cyclic adsorbate cyclo[C(CO)CHCHCHCH] on a Pt(111) slab / optB88-vdW//rev-vdW-DF2 (remark: the same calculation in rev-vdW-DF2 missed its lab check on binding energies) / harmonic free energy of adsorption at 10 Pa (200 °C): -1.53 eV / harmonic free energy of adsorption at 10 Pa (300 °C): -1.22 eV / harmonic free energy of adsorption at 10 Pa (400 °C): -0.91 eV